{"formula": "low-density amorphous structure of InGaZnO4 at 5.53 grams per cubic centimetre", "case": "Ga atom (bonded to 4 O; 3.84 Å from the defect) at interstitial H (charge -1; as H on metal; nearest metals Ga at 1.7 Å, Zn at 1.8 Å, Zn at 2.1 Å, Zn at 3.3 Å and Ga at 3.7 Å)", "xc": "HSE06 on r2SCAN geometries", "remark": "such values missed their lab check; a learned potential made the glass; usually not the lowest form at this charge; includes a lasting rearrangement of the glass", "C_Q(⁷¹Ga) [MHz]": 21.5}